Within r²SCAN with the gap of HSE06, with independent particles, Sc2SnTe3Se (R3m, #160) is found to have a 365 nm k value of the film of 2.71 and a refractive index n of the film at 365 nm of 3.40. Within r²SCAN, with independent particles, Re8CuSi5 (P4/mmm, #123) is found to have a 365 nm k value of the film of 3.60 and a refractive index n of the film at 365 nm of 3.66. PbPTe3 (R-3, #148) was studied in r²SCAN with the gap of HSE06, with independent particles, where its 365 nm k value of the film equals 2.77 and its refractive index n of the film at 365 nm equals 3.45. Within r²SCAN+U with the gap of HSE06, with independent particles, CaCu2O4 (I41/a, #88) is found to have a 365 nm k value of the film of 1.20 and a refractive index n of the film at 365 nm of 3.29. Within r²SCAN with the gap of HSE06, with independent particles, TmGeO (P-3m1, #164) is found to have a 365 nm k value of the film of 2.00 and a refractive index n of the film at 365 nm of 4.13. Hf5FeOs2O (P4/mmm, #123) was studied in r²SCAN, with independent particles, where its 365 nm k value of the film equals 2.82 and its refractive index n of the film at 365 nm equals 3.17. NiPtO2 (R-3m, #166) was studied in r²SCAN+U, with independent particles, where its 365 nm k value of the film equals 1.51 and its refractive index n of the film at 365 nm equals 2.34. rutile VO2 (P42/mnm, #136) was studied in r²SCAN, with independent particles, where its 365 nm k value of the film equals 1.01 and its refractive index n of the film at 365 nm equals 3.00.